{"formula": "CdZn4Se4S", "sg": "Imm2", "xc": "ensemble Monte Carlo (on r2SCAN's valleys corrected by HSE06)", "mean electron velocity over the first 50 nm of travel (E = 20 kV/cm) [10⁷ cm/s]": 1.01, "electron drift velocity vd at E = 20 kV/cm [10⁷ cm/s]": 1.344}
{"formula": "Sr2Zn3As2O2", "sg": "I4/mmm", "xc": "ensemble Monte Carlo (on r2SCAN's valleys corrected by HSE06)", "remark": "with imaginary phonons left out", "mean electron velocity over the first 50 nm of travel (E = 20 kV/cm) [10⁷ cm/s]": 0.45, "electron drift velocity vd at E = 20 kV/cm [10⁷ cm/s]": 0.492}